a mean-field microkinetic model on optB88-vdW//rev-vdW-DF2 (worse than guessing on published processes) predicts that the thermal ALD cycle Mo(CO)₆ / purge / H₂O₂ / purge for Mo on Mo(110) (doses: 10 Pa for 2 s then 100 Pa for 10 s, with 5 s purges) (remark: this model missed its lab check; the model has no sink for the precursor's carbon, so any that stays limits growth; saturation is unsure, as dense layers rebuild the surface; self-limited growth, with solid MoO2 favoured) has a net growth per cycle of molybdenum at a deposition temperature of 100 °C of 2.9 atoms/nm².
a mean-field microkinetic model on optB88-vdW//rev-vdW-DF2 (worse than guessing on published processes) gives thermal ALD of Mo3Si on Si-terminated Mo3Si(110) from MoF5, then Si3H8 (doses: 10 Pa for 2 s then 100 Pa for 10 s, with 5 s purges) (remark: this model missed its lab check; growth from the precursor alone may be false; some by-products' volatility is assumed; saturation is unsure, as dense layers rebuild the surface; self-limited growth, off the film's composition; the amount may depend on the film's assumed reach; the outcome rests on a by-product's vapour pressure, which is very unsure) a net growth per cycle of molybdenum at a deposition temperature of 200 °C of 17 atoms/nm² and a net growth per cycle of silicon at a deposition temperature of 200 °C of 33 atoms/nm².
a mean-field microkinetic model on rev-vdW-DF2 (worse than guessing on published processes) gives MoI₄/SiH₃N(CH₃)₂ thermal ALD of MoSi₂ (MoI₄ dosed first) on Si-terminated t-MoSi₂(112) (t = tetragonal) (doses: 10 Pa for 2 s then 100 Pa for 10 s, with 5 s purges) (remark: this model missed its lab check; growth from the precursor alone may be false; some by-products' volatility is assumed; saturation is unsure, as dense layers rebuild the surface; no growth of MoSi2; that may be false, as this functional puts deposition too far uphill; not yet steady) a net growth per cycle of molybdenum at a deposition temperature of 100 °C of 0.049 atoms/nm² and a net growth per cycle of silicon at a deposition temperature of 100 °C of 0.00 atoms/nm².